Simulation summary

- YTeO₃(NO₃) [Cmce, orthorhombic]: r²SCAN+rVV10 gap slope with pressure -67.2 meV/GPa, calculated gap slope with log volume 2.39 eV, calculated least direct gap slope with log volume 2.39 eV, hydrostatic bulk modulus 35.6 GPa